Crystal & Symmetry & Case & Theory & Remark & Result \\
\hline
AlH2(hfac) adsorbed on Al-terminated θ-CuAl2(001) & - & hfac: hexafluoroacetylacetonate & detailed balance with unit sticking on r2SCAN+rVV10//rev-vdW-DF2 & the same calculation in rev-vdW-DF2 missed its lab check on binding energies & log10(k_des/s⁻¹) at 200 °C -12.5; log10(k_des/s⁻¹) at 300 °C -7.0; log10(k_des/s⁻¹) at 400 °C -3.1 \\
entrance complex for the WF5 + HF abstraction channel of the gas-phase H + WF6 reaction & - & doublet & r2SCAN-D4//ωB97X-D3(BJ) & not checked against measurements; strong spin-orbit coupling is left out & relative enthalpy ΔH at 298 K (isolated reactants taken as zero) 0.1 kJ/mol \\
interstitial hydrogen near the interface between amorphous Al2O3 and the underlying amorphous InGaZnO4 & - & 0.4 Å into the amorphous InGaZnO4 from interface 2, bonded to 1 O at charge +1, bonded to 1 In at charge -1 & HISS & one site in one model; shallow levels aren't counted & Fermi-level-independent charge state in the band gap of amorphous InGaZnO4 1 e \\
the aqueous conversion of [NiF3(H2O)3] (octahedral, doublet) to [NiF3(H2O)3] (octahedral, quartet) & - & - & ωB97M-V/SMD//B3LYP-D4 with no outer waters & not checked against measurements & ΔG°(25 °C) 27.9 kJ/mol \\
amorphous InGaZnO_x (In/Ga/Zn molar ratio 4/2/3) & - & Ga atom (bonded to 4 O; 3.98 Å from the defect) at an O vacancy holding one H (charge -1; as H on metal; the missing O was bonded to 1 In, 1 Ga and 2 Zn; nearest metals Zn at 1.6 Å, In at 2.0 Å, In at 2.2 Å, Zn at 2.3 Å and Ga at 3.0 Å) & LAK on r2SCAN geometries & such values missed their lab check; a learned potential made the glass; it may ionize in a larger cell; metals trap two of the electrons, and in HSE06 such forms are almost never as stable as charge +1 & nuclear quadrupole coupling constant C_Q of ⁷¹Ga -14.1 MHz \\
TiAl & P4/mmm & migration of the O interstitial, at the highest saddle for diffusion in three dimensions, O next to 2 Al and 2 Ti & r²SCAN & run without spin, though r2SCAN would give the crystal moments & QTAIM atomic charge q(O) -1.61 e; V_Bader(O) 11.4 Å³ \\
c-Si & - & Zn-vacancy complex (ZnSi–VSi), net spin 1 μB at charge -1 and 2 μB at charge -2, in a metastable form at charge -2 & HSE & it has rearranged away from the named sites; the spin is unsure; such values missed their lab check & relaxation energy in charge state -1, from the equilibrium geometry of charge state -2 0.04 eV; Huang–Rhys factor in charge state -1, starting from the geometry of charge state -2 1.7; effective phonon energy at charge -1, -1/-2 configuration coordinate 21 meV; relaxation energy in charge state -2, from the equilibrium geometry of charge state -1 0.04 eV; Huang–Rhys factor in charge state -2, starting from the geometry of charge state -1 1.9; effective phonon energy at charge -2, -1/-2 configuration coordinate 22 meV \\
gaseous Al(EtCp)Me⁺ & - & singlet, cation of: (ethylcyclopentadienyl)(methyl)aluminium & ωB97X-D3(BJ) & - & net Hirshfeld charge on the Al atom 0.63 e; Hirshfeld charge of the ethylcyclopentadienyl group 0.39 e; Hirshfeld charge of the methyl ligand -0.03 e \\
hydroxylated α-Al2O3(0001), with 15.3 bridging OH per nm² & - & band of the bend of OH bonded to two Al (the 3rd highest in wavenumber of 5 such; 4 modes per cell) at the reacting site after the step O-H* + MoCl5 → O-MoCl4* + HCl, 1.4 nm² cell & r2SCAN+rVV10 & such values missed their lab check in r2SCAN+rVV10; the product may have lower forms & ω_harm (intensity-weighted mean) 889 cm^-1; harmonic wavenumber ν̃ of the deuterated analogue (D instead of H) 656 cm^-1 \\
vapor-phase conversion of Ir(acac)(CO)2 into IrH2(acac)(CO)2 by oxidative addition of H2 & - & acac: acetylacetonate & transition-state theory with Eckart tunneling on r2SCAN-D4//ωB97X-D3(BJ) & the same calculation in ωB97M-V missed its lab check on rates; may be far slower at low pressure & log10 rate constant (cm3 molecule-1 s-1, 100 °C, high-P limit) -25.5; log10 rate constant (cm3 molecule-1 s-1, 200 °C, high-P limit) -22.5; log10 rate constant (cm3 molecule-1 s-1, 300 °C, high-P limit) -20.5; log10 rate constant (cm3 molecule-1 s-1, 400 °C, high-P limit) -19.2 \\
loss of one Cl atom from adsorbed SiH2Cl to the surface, forming SiH2* and Cl*, on Si-terminated MoSi2(112) in the tetragonal phase & - & - & harmonic transition-state theory on RPBE//rev-vdW-DF2 & the saddle is mainly another motion than the bond's breaking & log10(kf/s⁻¹) at 200 °C 3.2; log10(kf/s⁻¹) at 300 °C 4.7; log10(kf/s⁻¹) at 400 °C 5.8; 300 °C reverse rate constant per site at unit coverages, log10(k/s⁻¹) 2.1 \\
gas-phase oxidative addition of NH3 to Rh(CH2CHCH2)(CO)2 to form RhH(CH2CHCH2)(NH2)(CO)2 & - & - & transition-state theory with Eckart tunneling on r2SCAN-D4//ωB97X-D3(BJ) & the same calculation in ωB97M-V missed its lab check on rates; may be far slower at low pressure & log10 rate constant (cm3 molecule-1 s-1, 100 °C, high-P limit) -34.2; log10 rate constant (cm3 molecule-1 s-1, 200 °C, high-P limit) -29.8; log10 rate constant (cm3 molecule-1 s-1, 300 °C, high-P limit) -26.9; log10 rate constant (cm3 molecule-1 s-1, 400 °C, high-P limit) -24.8 \\
decomposition of chemisorbed or physisorbed CNH to surface-bound CN and H on Al/Rh-terminated RhAl(110) & - & - & RPBE//rev-vdW-DF2 & not checked against measurements & surface reaction energy ΔE, each adsorbate in its own cell 0.10 eV \\
(010)-oriented monoclinic HfO2 between two (001)-oriented TiN electrodes & - & O atom (bonded to 3 Hf at 2.07 to 2.16 Å; 2.0 Å from the defect's centre; 3.6 Å into the monoclinic HfO2(010) from the electrode's outer plane) at an O vacancy (2.0 Å into the monoclinic HfO2(010) from the electrode's outer plane) in a stack & r2SCAN ΔSCF & atoms' shifts narrowly missed their lab check; one small model of the interface; the stack has a lower, rebuilt form; the shift's zero is unsure by a few tenths of an eV & binding-energy shift of the O 1s photoelectron line from its mean position in defect-free m-HfO2(010) at 3–5.5 Å from the metal -0.32 eV \\
clean Si(001)-2×1, strained by +1.5% in its plane & - & reaction Ga (second layer) + Si (top layer) → Ga (top layer) + Si (second layer) (direct exchange between the top two layers; the two bonded atoms swap places directly, with no adatom or vacancy to help), 2.44 nm² cell & transition-state theory on RPBE//r2SCAN+rVV10 & not checked against measurements; a bare dimer is flat rather than buckled in some state; on this stretched face a flat dimer may be lower & log10(k/s⁻¹) at 400 °C 5.0; log10(k/s⁻¹) at 600 °C 7.0; log10(k/s⁻¹) at 800 °C 8.2; log10(k/s⁻¹) at 1000 °C 9.0 \\
the gas-phase protolysis RhCl(CO)2 + HI → RhI(CO)2 + HCl & - & - & ωB97X-D3(BJ) & - & Rh-I bond length in the first product (bond formed by the reaction) 2.53 Å; Mayer bond order (MBO) of the newly formed Rh–I bond in the first product 0.92; partial atomic charge (Hirshfeld) on Rh in product 1 0.21 e; new H–Cl bond length in the second product 1.28 Å; H–Cl Mayer bond order in the second product (new bond) 0.99 \\